We ran HSE06 hybrid DFT on Mo6Nb2Ti(001) surface (P-1, No. 2) (film 15.1 angstroms in thickness) (remark: doubtful: it includes the strain energy of another functional's geometry) and found that its surface formation energy is 3.20 J/m². When the (110) surface plane of magnesium orthogermanate (Mg2GeO4) (Pbam, No. 55) (film 8.9 angstroms in thickness) is calculated with MS-PBEl, the surface formation energy is 1.66 J/m². We ran DFT-LDA on the (11-20) surface of MgCdTe2 (R3m) (9.2 Å film) (remark: doubtful: it includes the strain energy of another functional's geometry) and found that its surface formation energy is 0.40 J/m². When Cu2GeHgS3Te(010) surface (Cm, No. 8) (film 11.9 angstroms in thickness) is calculated with BEEF-vdW (remark: doubtful: it includes the strain energy of another functional's geometry), the surface formation energy is 0.33 J/m². We ran HISS+SOC on AuPtTi(110) surface (I4mm, No. 107) (film 4.7 angstroms in thickness) (remark: doubtful: it includes the strain energy of another functional's geometry) and found that its surface formation energy is 1.64 J/m². When CdRb2S4Zn2(010) surface (C2/m, No. 12) (film 3.9 angstroms in thickness) is calculated with HSE06 hybrid DFT, the surface formation energy is 0.28 J/m². We ran DFT (PBEsol) on Cd4SSe3(010) surface (C2/m, No. 12) (film 5.9 angstroms in thickness) and found that its surface formation energy is 0.71 J/m². When SbScTe(001) surface (Pnma, No. 62) (film 14.5 angstroms in thickness) is calculated with PET-OMAD-S (machine-learned potential), the surface formation energy is 0.64 J/m². We ran SevenNet-0 (machine-learned potential) on IrO4Sc(001) surface (P2_1/c, No. 14) (film 7.0 angstroms in thickness) and found that its surface formation energy is 0.82 J/m². When NbRh2Zn(100) surface (I4/mmm, No. 139) (film 4.0 angstroms in thickness) is calculated with DFT (PBEsol), the surface formation energy is 2.42 J/m². We ran DFT (PBEsol) on InNb8(110) surface (I4/mmm, No. 139) (film 6.9 angstroms in thickness) and found that its surface formation energy is 2.71 J/m². We ran GAM on beta-boron oxide(010) surface (Cmc2_1, No. 36) (film 9.2 angstroms in thickness) (remark: doubtful: it includes the strain energy of another functional's geometry) and found that its surface formation energy is 0.31 J/m². As measured, B2O3 (phase not stated) has a mean surface energy of 0.096 J/m² (solid). We ran MACE-MPA-0 (machine-learned potential) on the (11-20) surface of Pd2Te3 (R-3) (10.6 Å film) and found that its surface formation energy is 0.33 J/m². We ran MS-B86bl on Au2BaSi(110) surface (I4_1/amd, No. 141) (film 5.6 angstroms in thickness) (remark: doubtful: it includes the strain energy of another functional's geometry) and found that its surface formation energy is 0.65 J/m². When Cu2HfSe5Sr2(010) surface (C2/m, No. 12) (film 4.0 angstroms in thickness) is calculated with PET-OMat-S (machine-learned potential), the surface formation energy is 0.32 J/m². When CdHg4Se2Te3(11-20) surface (R3m, No. 160) (film 4.5 angstroms in thickness) is calculated with DFT (PBEsol), the surface formation energy is 0.15 J/m². We ran HSE12s on GaMgSc(10-10) surface (P6_3/mmc, No. 194) (film 16.4 angstroms in thickness) (remark: doubtful: it includes the strain energy of another functional's geometry) and found that its surface formation energy is 1.67 J/m². We ran r2SCAN meta-GGA on As2BaLi2(100) surface (I4/mmm, No. 139) (film 9.0 angstroms in thickness) and found that its surface formation energy is 0.85 J/m². We ran EAM (force field) on the (10-11) surface of Ta7Ni6 (R-3m) (4.2 Å film) and found that its surface formation energy is 2.23 J/m². We ran DFT-LDA on S3SeSnW(110) surface (Imm2, No. 44) (film 10.2 angstroms in thickness) (remark: doubtful: it includes the strain energy of another functional's geometry) and found that its surface formation energy is 0.41 J/m². When AgAuPdY(100) surface (I-4m2, No. 119) (film 6.2 angstroms in thickness) is calculated with SevenNet-0 (machine-learned potential), the surface formation energy is 0.87 J/m². When CrMo(010) surface (Cmmm, No. 65) (film 12.8 angstroms in thickness) is calculated with DFT-LDA (remark: doubtful: it includes the strain energy of another functional's geometry), the surface formation energy is 3.16 J/m². We ran DFT (PBEsol) on Rh5W(10-10) surface (P-62m, No. 189) (film 4.1 angstroms in thickness) and found that its surface formation energy is 3.01 J/m². We ran DFT-LDA on the (11-20) surface of Co3AgCu3 (R3m) (6.4 Å film) (remark: doubtful: it includes the strain energy of another functional's geometry) and found that its surface formation energy is 2.41 J/m². We ran r2SCAN meta-GGA on the (010) surface plane of dicopper tin trisulfide (Cu2SnS3) (Imm2, No. 44) (film 22.8 angstroms in thickness) and found that its surface formation energy is 0.36 J/m². We ran SevenNet-0 (machine-learned potential) on AgCu3(001) surface (Imma, No. 74) (film 14.8 angstroms in thickness) and found that its surface formation energy is 0.85 J/m². We ran vdW-DF2 on Au2Ti(101) surface (I4/mmm, No. 139) (film 15.8 angstroms in thickness) (remark: doubtful: it includes the strain energy of another functional's geometry) and found that its surface formation energy is 1.44 J/m². We ran MS1 on the (001) surface of RhPt2Bi4 (C2/m) (12.1 Å film) (remark: doubtful: it includes the strain energy of another functional's geometry) and found that its surface formation energy is 1.10 J/m². We ran AM05 on Co8Si(110) surface (I4/mmm, No. 139) (film 20.8 angstroms in thickness) (remark: doubtful: it includes the strain energy of another functional's geometry) and found that its surface formation energy is 3.31 J/m². When AgGaInLa(110) surface (F-43m, No. 216) (film 10.0 angstroms in thickness) is calculated with HSE12+SOC (remark: doubtful: it includes the strain energy of another functional's geometry), the surface formation energy is 0.74 J/m². When La2MgP2(100) surface (P4/mbm, No. 127) (film 11.5 angstroms in thickness) is calculated with HSE12s (remark: doubtful: it includes the strain energy of another functional's geometry), the surface formation energy is 1.57 J/m². When AlB2-type hafnium diboride(11-20) surface (P6/mmm, No. 191) (film 7.8 angstroms in thickness) is calculated with DFT-LDA (remark: doubtful: it includes the strain energy of another functional's geometry), the surface formation energy is 4.33 J/m².